Simulation summary

- GeH4 adsorbed at the bare (110) facet of GaAs, intact molecule, surface coverage 0.74 nm^-2: RPBE-D3//r²SCAN+rVV10 (remark: the same calculation in r2SCAN+rVV10 missed its lab check) E_ads (negative for stable adsorption) -0.28 eV
- MgCp2 adsorbed on bare wurtzite ZnO(10-10), intact molecule, surface coverage 0.75 nm^-2: r²SCAN+rVV10 (remark: not checked against measurements; partly dissociated, with a bond stretched by over 18%) E_ads (negative for stable adsorption) -3.25 eV
- additional CH3 on Rh(211) already covered with 7.5 CH3/nm², surface cell area 1.07 nm²: rev-vdW-DF2 (remark: this method missed its lab check on clean surfaces) adsorption energy (negative values indicate binding) -1.31 eV, change in adsorbate binding energy from the clean surface (positive = weakened, negative = strengthened) 1.11 eV
- IrF6 adsorbed on the mixed aluminum/iridium-terminated (110) face of IrAl already covered with 2.9 CH3CH(CH2)CH3 species per square nanometer, surface cell area 1.02 nm²: r²SCAN+rVV10//rev-vdW-DF2 (remark: the same calculation in rev-vdW-DF2 missed its lab check on clean surfaces) adsorption energy (negative values indicate binding) -5.79 eV
- ethanol vapor adsorbed on unpassivated Cu(110), intact molecule, surface coverage 0.93 nm^-2: rev-vdW-DF2 (remark: the same calculation in r2SCAN+rVV10 missed its lab check) E_ads (negative for stable adsorption) -0.68 eV
- CH3CH2I on Ru(0001) with 2.9 TMM nm⁻² preadsorbed, 1.02 nm² cell, tmm: trimethylenemethane: RPBE//rev-vdW-DF2 (remark: the same calculation in rev-vdW-DF2 missed its lab check on clean surfaces) adsorption energy (negative values indicate binding) 0.13 eV
- HI adsorbed on Mo(110) precovered with 5.3 I per nm², 1.12 nm² cell: r²SCAN+rVV10//rev-vdW-DF2 (remark: the same calculation in rev-vdW-DF2 missed its lab check on clean surfaces) adsorption energy (negative values indicate binding) -0.64 eV
- H2O on nickel-terminated δ-Ni2Si(100) (axes b < a < c) with a pre-existing silicon coverage of 15.3 atoms per nm², surface cell area 1.05 nm²: optB88-vdW//rev-vdW-DF2 (remark: the same calculation in rev-vdW-DF2 missed its lab check on clean surfaces) adsorption energy (negative values indicate binding) -0.49 eV, change in adsorbate binding energy from the clean surface (positive = weakened, negative = strengthened) 0.16 eV
- EtSH adsorbed on AlN(0001), with OH on three in four of the top Al atoms and H2O on the rest, intact molecule, surface coverage 1.00 nm^-2: rev-vdW-DF2//r²SCAN+rVV10 (remark: not checked against measurements; the slab has an unscreened polarization field; the surface is metastable, as it has a lower form) E_ads (negative for stable adsorption) -0.43 eV
- pyridine adsorbed on β-Si3N4(0001) with 6.0 Si-H and 6.0 NH per nm², coverage 0.67 per nm², intact: r²SCAN+rVV10 in VASP (remark: not checked against measurements) E_ads (negative for stable adsorption) -0.50 eV
- Al(N(CH3)2)3 adsorbed on Al-terminated RuAl(100) precovered with 16.1 O per nm², surface cell area 1.61 nm²: RPBE//rev-vdW-DF2 (remark: the same calculation in rev-vdW-DF2 missed its lab check on clean surfaces; the surface itself rearranges; the layer rearranges into a lower form than its reference; may include a further rebuilding of the surface) adsorption energy (negative values indicate binding) -1.31 eV, change in adsorbate binding energy from the clean surface (positive = weakened, negative = strengthened) -0.16 eV
- RuO4/Si0.5Ge0.5(100) adsorption system, clean p(2×2) substrate with buckled dimers, intact molecule, surface coverage 0.82 nm^-2: rev-vdW-DF2//r²SCAN+rVV10 (remark: the same calculation in r2SCAN+rVV10 missed its lab check; not fully relaxed; partly dissociated, with a bond stretched by over 18%; the gap nearly closes, so it's sensitive to the cell and method; one random arrangement of the alloy; at best metastable, as a reacted form is lower in r2SCAN+rVV10) E_ads (negative for stable adsorption) -4.78 eV